With RPBE ΔSCF on r2SCAN+rVV10 geometries, we obtain for an F atom (in C4F5; bonded to C; F-C 1.40 Å) of reacted hexafluorobutadiene (split into C4F5 (on Ni and Si) and F (on Si)) on clean NiSi(010) (Pnma setting, b the shortest axis) (surface coverage 0.89 nm⁻²) (remark: not checked against measurements; the thin slab distorts; the surface is metastable, as it has a lower form; other products may be lower) a core-level F 1s binding-energy shift (relative to F bonded to C in gaseous C4F6, 1.35 Å from its heavy neighbour, after adding the adsorbate-free surface's work function) of -3.99 eV.

With HSE06 ΔSCF on r2SCAN geometries, we obtain for a fluorine atom occupying a carbon lattice site in 4H-SiC (P63mc) (4H polytype, charge -1, on the C site with 4 Si at 1.88 to 1.90 Å, atom: F with 1 Si at 1.63 Å, part of the defect) (remark: such values missed their lab check, which had only other elements) a core-level F 1s binding-energy shift (relative to F on C's site at charge +1) of -1.89 eV.

With HSE06 ΔSCF on r2SCAN geometries, we obtain for a fluorine–phosphorus defect pair (F_{N}–P_{N}) in wurtzite GaN (P63mc) (charge 0, atom: F with 3 Ga at 1.91 to 2.46 Å, part of the defect) (remark: such values missed their lab check, which had only other elements) a core-level F 1s binding-energy shift (relative to F on N's site at charge +2) of -1.85 eV.

With HSE06 ΔSCF on r2SCAN+rVV10 geometries, we obtain for an F atom (bonded to C, and to Hf of the surface) of intact adsorbed hexafluoroacetylacetone (enol) on surface-hydroxylated m-HfO2(-111) (2.3 OH_t and 2.3 OH_br per nm²) (surface coverage 0.76 nm⁻²) (remark: not checked against measurements; at best metastable, as a reacted form is lower; a bond of the surface opens) a core-level F 1s binding-energy shift (relative to F bonded to C in gaseous Hhfac, 1.35 Å from its heavy neighbour) of -1.42 eV.

With RPBE ΔSCF on r2SCAN+rVV10 geometries, we obtain for an F atom (bonded to Ru of the surface; F-surface Ru 2.01 Å) of reacted ClF3 (split into ClF2 (on Ru) and F (on Ru)) on Ru(0001)-(1×1)-H with H in all fcc hollows (surface coverage 0.99 nm⁻²) (remark: not checked against measurements; other products may be lower) a core-level F 1s binding-energy shift (relative to F bonded to Cl in gaseous ClF3, the mean over its unlike such atoms, after adding the adsorbate-free surface's work function) of -6.19 eV.

Calculations on a fluorine–fluorine defect pair (F_{O}–F_{i}) in quartz (SiO2) (P3221) (charge 0, atom: F with 1 Si at 1.59 Å, part of the defect, the lower in binding energy of 2 such) with r2SCAN ΔSCF (remark: such values missed their lab check, which had only other elements) yield a core-level F 1s binding-energy shift (relative to F on O's site at charge +1) of -4.09 eV, an initial-state part of the F 1s shift (relative to F on O's site at charge +1) of -4.24 eV and a final-state (screening) part of the F 1s shift (relative to F on O's site at charge +1) of 0.15 eV.

With PBEsol ΔSCF on r2SCAN+rVV10 geometries, we obtain for an F atom (bonded to C; one of 3 alike) of intact adsorbed hexafluorobutadiene on bare Mo(110) (coverage 0.89 per nm²) (remark: not checked against measurements; at best metastable, as a reacted form is lower) a core-level F 1s binding-energy shift (relative to F bonded to C in gaseous C4F6, 1.31 Å from its heavy neighbour, after adding the adsorbate-free surface's work function) of -3.98 eV.

With RPBE ΔSCF on r2SCAN+rVV10 geometries, we obtain for an F atom (bonded to Ta of the surface; one of 4 alike) of reacted SF6 (split into F2S (on Ta) and 4 × F (on Ta)) on TaN(100) (cubic, clean, distorted) (surface coverage 0.65 nm⁻²) (remark: not checked against measurements; the thin slab distorts; the surface is metastable, as it has a lower form; the slab is probably too thin, so it may be 0.4 eV off; other products may be lower) a core-level F 1s binding-energy shift (relative to F bonded to S in gaseous SF6, after adding the adsorbate-free surface's work function) of -7.23 eV.